DFT results

Within GGA-PBEsol, a neutral Ge vacancy (site 2 of 2) in ordered GeS0.5Se0.5 [Cm, no. 8] (simulation box of 36 atoms) is found to have a mean outward displacement of first-shell atoms from the defect site of 0.083 angstrom and a maximum change in position of a host atom of 0.233 angstrom.

Within r²SCAN, a neutral P vacancy in zinc-blende AlP [F-43m] (54-atom cell) is found to have a mean outward displacement of first-shell atoms from the defect site of -0.136 angstrom and a maximum change in position of a host atom of 0.136 angstrom.

Within PBE+D3(BJ), a neutral Mo vacancy (next to 3 Se and 3 Te) in WMoSe3Te [P3m1] (36-atom cell) is found to have a mean outward displacement of first-shell atoms from the defect site of -0.070 angstrom and a maximum change in position of a host atom of 0.173 angstrom.

A neutral In vacancy (next to 2 As and 2 P) in In4PAs2Sb [Amm2] (32-atom cell) was studied in GGA-PBE, where its mean outward displacement of first-shell atoms from the defect site equals -0.170 angstrom and its maximum change in position of a host atom equals 0.265 angstrom.

Within LDA, a neutral Sb vacancy in Ga2Al2P3Sb [R3m, no. 160] (simulation box of 32 atoms) is found to have a mean outward displacement of first-shell atoms from the defect site of -0.299 angstrom and a maximum change in position of a host atom of 0.496 angstrom.

A neutral H vacancy (next to 2 Ga) in ordered Al0.5Ga0.5H3 [Imma, no. 74] (simulation box of 32 atoms) was studied in GGA-PBE, where its mean outward displacement of first-shell atoms from the defect site equals 0.006 angstrom and its maximum change in position of a host atom equals 0.070 angstrom.

A neutral Ba vacancy in ordered Ba0.25Sr0.75 [Fm-3m, no. 225] (simulation box of 32 atoms) was studied in r²SCAN, where its mean outward displacement of first-shell atoms from the defect site equals -0.196 angstrom and its maximum change in position of a host atom equals 0.196 angstrom.

Within GGA-PBEsol, neutral antisite Ga on the In sublattice in InGa2AlP4 (indium gallium aluminum phosphide) [P-4m2, no. 115] (simulation box of 32 atoms) is found to have a mean outward displacement of first-shell atoms from the defect site of -0.135 angstrom and a maximum change in position of a host atom of 0.136 angstrom.

Within GGA-PBEsol, a neutral Ba vacancy in cubic barium stannate (simulation box of 40 atoms) is found to have a mean outward displacement of first-shell atoms from the defect site of 0.119 angstrom and a maximum change in position of a host atom of 0.119 angstrom.

Within GGA-PBE, neutral antisite Al on the Si sublattice in SiAl2 [P-3m1, no. 164] (simulation box of 27 atoms) is found to have a mean outward displacement of first-shell atoms from the defect site of -0.012 angstrom and a maximum change in position of a host atom of 0.057 angstrom.

Within GGA-PBEsol, a neutral In vacancy (site 1 of 3) in BiIn3O6 (bismuth indium oxide) [R3, no. 146] (simulation box of 30 atoms) is found to have a mean outward displacement of first-shell atoms from the defect site of 0.231 angstrom and a maximum change in position of a host atom of 0.436 angstrom.

A neutral Te vacancy (site 3 of 6) in Mo4SSeTe6 [Pm] (24-atom cell) was studied in rev-vdW-DF2, where its mean outward displacement of first-shell atoms from the defect site equals -0.041 angstrom and its maximum change in position of a host atom equals 0.083 angstrom.

Within r²SCAN, a neutral Ta vacancy (next to 6 P) in Ta2Nb2AsP3 [Cm, no. 8] (simulation box of 24 atoms) is found to have a mean outward displacement of first-shell atoms from the defect site of 0.004 angstrom and a maximum change in position of a host atom of 0.065 angstrom.

Neutral antisite Cd on the Ge sublattice in Cd2GeSiO6 [R3, no. 146] (simulation box of 40 atoms) was studied in r²SCAN, where its mean outward displacement of first-shell atoms from the defect site equals 0.212 angstrom and its maximum change in position of a host atom equals 0.282 angstrom.

A neutral In vacancy in Zr2InC MAX phase [P6_3/mmc, no. 194] (simulation box of 32 atoms) was studied in r²SCAN, where its mean outward displacement of first-shell atoms from the defect site equals 0.001 angstrom and its maximum change in position of a host atom equals 0.030 angstrom.

Within GGA-PBE, a neutral Hf vacancy (site 2 of 2) in Hf3Ti2N5 [R-3m] (40-atom cell) is found to have a mean outward displacement of first-shell atoms from the defect site of 0.078 angstrom and a maximum change in position of a host atom of 0.110 angstrom.

Within GGA-PBE, neutral antisite Al on the In sublattice in In2GaAlSb4 (indium gallium aluminum antimonide) [Pmm2, no. 25] (simulation box of 32 atoms) is found to have a mean outward displacement of first-shell atoms from the defect site of -0.126 angstrom and a maximum change in position of a host atom of 0.129 angstrom.

Neutral antisite Nb on the Y sublattice in yttrium niobate (YNbO4) [P2_1, no. 4] (simulation box of 24 atoms) was studied in GGA-PBE, where its mean outward displacement of first-shell atoms from the defect site equals -0.178 angstrom and its maximum change in position of a host atom equals 0.277 angstrom.

Within GGA-PBEsol, a neutral Cu vacancy in Ag3CuNi2Sn2 [Amm2] (32-atom cell) is found to have a mean outward displacement of first-shell atoms from the defect site of 0.024 angstrom and a maximum change in position of a host atom of 0.232 angstrom.

Within r2SCAN+D3(BJ), a neutral Se vacancy in HfSSe [P2_1/m, no. 11] (simulation box of 24 atoms) is found to have a mean outward displacement of first-shell atoms from the defect site of 0.340 angstrom and a maximum change in position of a host atom of 0.361 angstrom.

Within GGA-PBEsol, neutral antisite Cd on the Zn sublattice in CdZnSn2O6 (cadmium zinc tin oxide) [R3, no. 146] (simulation box of 40 atoms) is found to have a mean outward displacement of first-shell atoms from the defect site of 0.103 angstrom and a maximum change in position of a host atom of 0.156 angstrom.

Within GGA-PBE, neutral antisite Ga on the In sublattice in InGaAl2O6 (indium gallium aluminum oxide) [R3, no. 146] (simulation box of 40 atoms) is found to have a mean outward displacement of first-shell atoms from the defect site of -0.106 angstrom and a maximum change in position of a host atom of 0.163 angstrom.

Within GGA-PBE, a neutral Ni vacancy (site 1 of 3) in PtNi3Si4 (platinum nickel silicide) [Pmc2_1, no. 26] (simulation box of 32 atoms) is found to have a mean outward displacement of first-shell atoms from the defect site of -0.133 angstrom and a maximum change in position of a host atom of 0.258 angstrom.

Within GGA-PBE, a neutral Sb vacancy (site 3 of 3) in ordered AlAs0.5Sb0.5 [P1, no. 1] (simulation box of 24 atoms) is found to have a mean outward displacement of first-shell atoms from the defect site of -0.215 angstrom and a maximum change in position of a host atom of 0.817 angstrom.

A neutral Si vacancy (next to 1 Ge and 3 Sn) in Sn3Si8Ge [P31m, no. 157] (simulation box of 36 atoms) was studied in r²SCAN, where its mean outward displacement of first-shell atoms from the defect site equals -0.312 angstrom and its maximum change in position of a host atom equals 0.360 angstrom.

Within GGA-PBEsol, neutral antisite Al on the Ru sublattice in intermetallic RuAl2 [I4/mmm, no. 139] (biaxially strained by -0.5% in the (001) plane, cell of 27 atoms) is found to have a mean outward displacement of first-shell atoms from the defect site of 0.024 angstrom and a maximum change in position of a host atom of 0.052 angstrom.

A neutral As vacancy (next to 4 Ga) in In2Ga2PAs3 [R3m, no. 160] (simulation box of 32 atoms) was studied in GGA-PBEsol, where its mean outward displacement of first-shell atoms from the defect site equals -0.167 angstrom and its maximum change in position of a host atom equals 0.629 angstrom.

Within LDA, a neutral Si-on-Ge antisite in WMoGeSi3 [P4mm] (24-atom cell) is found to have a mean outward displacement of first-shell atoms from the defect site of -0.021 angstrom and a maximum change in position of a host atom of 0.027 angstrom.

A neutral Mo vacancy (site 2 of 2) in ordered W0.25Mo0.75S2 [Imm2, no. 44] (simulation box of 24 atoms) was studied in PBE+D3(BJ), where its mean outward displacement of first-shell atoms from the defect site equals -0.006 angstrom and its maximum change in position of a host atom equals 0.051 angstrom.

Within r²SCAN, a neutral Ti vacancy in B27 titanium monosilicide (simulation box of 32 atoms) is found to have a mean outward displacement of first-shell atoms from the defect site of -0.078 angstrom and a maximum change in position of a host atom of 0.115 angstrom.

A neutral N vacancy (site 5 of 6) in YSc3Al2N6 (yttrium scandium aluminum nitride) [P3m1, no. 156] (simulation box of 48 atoms) was studied in r²SCAN, where its mean outward displacement of first-shell atoms from the defect site equals 0.063 angstrom and its maximum change in position of a host atom equals 0.065 angstrom.

Within PBE+D3(BJ), a neutral Ni vacancy in NiBrI [R3m, no. 160] (simulation box of 24 atoms) is found to have a mean outward displacement of first-shell atoms from the defect site of 0.051 angstrom and a maximum change in position of a host atom of 0.144 angstrom.